{"formula": "NdAuIn₃", "sg": "I4mm, No. 107", "xc": "PBEsol", "net moment [μB per atom]": 0.73}
{"formula": "Cr3Co", "sg": "Pm-3n", "case": "+1.6% uniaxial strain along [001], other dimensions held", "xc": "LDA", "net moment [μB per atom]": 0.20}
{"formula": "CoAg₄Cu₅", "sg": "P3m1, No. 156", "xc": "r2SCAN", "net moment [μB per atom]": 0.19}
{"formula": "WCr2PtC", "sg": "P4/mmm", "case": "+0.5% biaxial strain in the (001) plane", "xc": "r2SCAN+rVV10", "net moment [μB per atom]": 0.00}
{"formula": "RbFeSe₂", "sg": "C2/c, No. 15", "xc": "PBEsol+SOC", "net moment [μB per atom]": 0.00}
{"formula": "Cs2UI6", "sg": "P-3m1", "xc": "v2-sregTM", "net moment [μB per atom]": 0.22}
{"formula": "TaFeAgO6", "sg": "P312", "xc": "HSE06", "net moment [μB per atom]": 0.22}
{"formula": "ordered Hf₃Zr₀.₅Ti₀.₅P", "sg": "P4/mmm, No. 123", "xc": "HSE06", "net moment [μB per atom]": 0.22}
{"formula": "GdMn₂Si₂", "sg": "I4/mmm, No. 139", "case": "+0.8% isotropic strain within the (001) plane", "xc": "optPBE-vdW", "net moment [μB per atom]": 2.09, "experimental value": "unstrained GdMn2Si2 (ThCr2Si2 type, I4/mmm): saturation moment per atom 0.874 μB (powder, 4.2 K, at 20 kOe, Faraday method)"}
{"formula": "Cr₃FeCo₄", "sg": "I4/mmm, No. 139", "case": "-3% isotropic strain within the (001) plane", "xc": "PBEsol", "remark": "doubtful", "net moment [μB per atom]": 0.00}
{"formula": "Co₂₁Ga₂B₆", "sg": "Fm3̄m, No. 225", "xc": "r2SCAN", "net moment [μB per atom]": 0.89}
{"formula": "IrCo5Pt2", "sg": "Amm2", "xc": "HSE12", "net moment [μB per atom]": 1.54}